bare Cu(111), Sb atom (bonded to 3 Cu of the surface) of reacted SbI3 (split into Sb (on Cu) and 3 × I (on Cu)), coverage 1.14 per nm²
functional: r²SCAN ΔSCF on r²SCAN+rVV10 geometries
remark: its lab check passed, but had no case like this; its calibration, in a metal, may not carry over; other products may be lower
binding energy of the Sb 3d5/2 photoemission line (zero at the Fermi level, calibrated using one measured line): 526.94 eV